- threefold-coordinated C atom with one dangling bond and three Si neighbours, near the interface between SiO$_{2}$ and 4H-SiC(1$\bar{1}$00), 1.2 Å into the 4H-SiC from interface 2, total charge 0, reaction: C• + H2 → C-H + H: r²SCAN (remark: one path at one site in one model; only H's modes are counted; the same calculation in HSE06 missed its lab check) ZPE correction to E$_{a}$,fwd with ordinary hydrogen (protium) -0.017 eV, change in forward barrier height due to zero-point energy, deuterated -0.012 eV, ΔZPE of the reverse barrier with hydrogen -0.028 eV, zero-point contribution to the barrier of the back reaction with deuterium -0.020 eV, zero-point energy contribution to ΔE of reaction, with hydrogen 0.011 eV, ΔE$_{ZPE}$ (reaction, D) 0.008 eV